- m-hafnium oxide, nearest-neighbor H_i–F_O pair: DFT (r2SCAN) binding energy (positive if they attract) (F_O(+1) + H_i(+1) → F_O–H_i(+2)) -0.13 eV, binding energy (positive if they attract) (F_O(+1) + H_i(-1) → F_O–H_i(0)) 0.44 eV, binding energy (positive if they attract) (F_O(-1) + H_i(-1) → F_O–H_i(-2)) 0.47 eV